DFT results

formula; case; theory; remark; N 1s XPS peak position on a binding-energy scale zeroed at the adsorbate-free surface's vacuum level and calibrated with one measured line [eV]
α-cristobalite SiO2(101) slab with single (Q3) silanols at a coverage of 4.9 nm⁻²; "N atom (in C16H41N4Nb; bonded to H, 2 C and Nb; donating an H bond to O; N-C 1.49 Å, N-Nb 2.38 Å) of reacted Nb(NtBu)(NEt2)3 (turned into C16H41N4Nb (with H2 from the slab, on O)), 0.61 nm⁻² coverage"; r2SCAN ΔSCF on r2SCAN+rVV10 geometries; "its lab check passed, but had no case like this; other products may be lower"; 405.53